Simulation summary

Calculations on SrYAu₂Zn₂ [C2/m] with SevenNet-l3i5 (machine-learned potential) yield a shear modulus (VRH average) of 15.90 GPa, an E_Hill of 43.16 GPa, a c11 of 103.8 GPa, a c12 of 67.89 GPa, a c13 of 28.05 GPa and a c33 of 51.32 GPa.
With PBEsol, we obtain for a (0001) slab of TaNi₃ (thickness ≈ 13 Å, Cu substituted for the outermost Ni) a mean NN distance of 2.488 Å, a separation of the outermost nuclei along the surface normal of 10.76 Å and a separation between a replacement atom and the closest atom in the rest of the thin film of 2.540 Å.
With r2SCAN+D3(BJ), we obtain for ordered VCl₁.₅Br₁.₅ [P6̄2m] a formation energy per atom of -1.46 eV atom⁻¹.
With MS-PBEl, we obtain for neutral antisite Cd on the Mg sublattice (site 2 of 2) in Mg₂CdZn₅O₈ [P3m1] (supercell size: 48 atoms, reference: pure elements) (remark: doubtful: it includes the strain energy of another functional's geometry) a formation energy E_f of 3.77 eV.